formula  system  theory  center-to-ligand Cr-I separation [angstrom]  I–Cr–I valence angle [°]
gaseous CrI2  name: chromium diiodide  ωB97X-D3(BJ)  2.504  146